{"compound": "pair of neutral S and Ni atoms in vacuum", "system": "lowest electronic state found, relative to the separate atoms", "method": "scalar-relativistic r2SCAN", "remark": "not checked against measurements", "interatomic potential at 1.8 Å [eV]": -3.709}
{"compound": "pair of neutral Mo and In atoms in vacuum", "system": "lowest electronic state found, relative to the separate atoms", "method": "scalar-relativistic Hartree-Fock", "remark": "not checked against measurements", "interatomic potential at 1.4 Å [eV]": 50.98, "interatomic potential at 1.5 Å [eV]": 35.47, "interatomic potential at 1.6 Å [eV]": 24.74, "interatomic potential at 1.8 Å [eV]": 12.05, "interatomic potential at 2 Å [eV]": 5.806, "interatomic potential at 2.2 Å [eV]": 2.729}
{"compound": "an isolated pair of neutral Sc and Sr atoms", "system": "lowest electronic state found, relative to the separate atoms", "method": "scalar-relativistic PBE0", "remark": "not checked against measurements", "interatomic potential at 1.2 Å [eV]": 62.01, "interatomic potential at 1.3 Å [eV]": 42.42, "interatomic potential at 1.4 Å [eV]": 29.23, "interatomic potential at 1.5 Å [eV]": 20.21, "interatomic potential at 1.6 Å [eV]": 14.00, "interatomic potential at 1.8 Å [eV]": 6.861}
{"compound": "pair of neutral Ar and K atoms in vacuum", "system": "lowest electronic state found, relative to the separate atoms", "method": "scalar-relativistic MP2", "remark": "not checked against measurements", "interatomic potential at 1.6 Å [eV]": 15.00, "interatomic potential at 1.8 Å [eV]": 7.768, "interatomic potential at 2 Å [eV]": 3.895, "interatomic potential at 2.2 Å [eV]": 1.918, "interatomic potential at 2.4 Å [eV]": 0.943, "interatomic potential at 2.6 Å [eV]": 0.474}